DFT results

r2SCAN gives As1 Bi1 Sr1 [Cmcm, No. 63] (remark: doubtful) an average DOS within approximately ±0.4 eV of the Fermi level of 0.334 states/eV per atom.
r2SCAN gives nickel at the iridium position in L10 VIr (1 in 16) an average DOS within approximately ±0.4 eV of the Fermi level of 0.985 states/eV per atom.
WC predicts that neutral germanium on the tantalum site in Ge1 Ta1 Y1 [I4/mmm, No. 139] (30-atom cell) has an average DOS within approximately ±0.4 eV of the Fermi level of 0.823 states/eV per atom.
r2SCAN gives silicon at the gallium position (site 4 of 9) in Ga9 Ir2 [Pc, No. 7] (1 in 36) an average DOS within approximately ±0.4 eV of the Fermi level of 0.206 states/eV per atom.
PBEsol predicts that cadmium at the gold position in Ag3 Au1 Se2 [R32, No. 155] (1 in 4) has an average DOS within approximately ±0.4 eV of the Fermi level of 0.158 states/eV per atom.
v2-sregTM gives YRu4P2 [P42/mnm] an average DOS within approximately ±0.4 eV of the Fermi level of 0.750 states/eV per atom.
LDA gives Al5 Mo2 Ni1 [P4/mmm, No. 123] an average DOS within approximately ±0.4 eV of the Fermi level of 0.672 states/eV per atom.
LDA gives germanium at the boron position (next to 1 C) in B6 C1 [R-3m, No. 166] (1 in 48) an average DOS within approximately ±0.4 eV of the Fermi level of 0.081 states/eV per atom.
r2SCAN+SOC predicts that a neutral gallium-site vacancy (site 2 of 4) in Ga8 Sr3 [P-1, No. 2] (44-atom cell) has an average DOS within approximately ±0.4 eV of the Fermi level of 0.386 states/eV per atom.
PBEsol gives Al1 Ru3 Sn1 Y1 [P-6m2, No. 187] an average DOS within approximately ±0.4 eV of the Fermi level of 1.149 states/eV per atom.
PBEsol predicts that a neutral palladium-site vacancy (site 1 of 4) in Au1 Ca3 Pd8 [Cm, No. 8] (36-atom cell) has an average DOS within approximately ±0.4 eV of the Fermi level of 0.574 states/eV per atom.
r2SCAN gives zirconium at the hafnium position in Al5 Hf1 Ni1 [P4/mmm, No. 123] (1 in 4) an average DOS within approximately ±0.4 eV of the Fermi level of 0.348 states/eV per atom.